Calculated properties

Compound  Symmetry  System  Method  Remark  Hole mass (harmonic mean over directions) [m_e]
SrUO4  R-3m  -  HISS+SOC  doubtful  2.073
SrBiBS4  C2/m  -  r2SCAN+D3(BJ)-ATM+SOC  -  0.646
ZnHfN₂  I-42d  -  r2SCAN+D3(BJ)+SOC  doubtful  1.463
MnC₂O₆  R-3  ultrathin sheet, 4 layers  HSE06  doubtful: the result may have an error that comes from the set-up or the analysis  1.806
GaAlTe₃  Cc  -  LDA  -  0.278
ordered Mg₀.₂₅Zn₀.₇₅Se₀.₂₅Te₀.₇₅  Cm  -  r2SCAN  -  0.329
CaZnP  C2/m  -  r2SCAN  -  0.888
ordered IrSbTe₀.₅S₀.₅  P2₁  -  TASK  -  0.325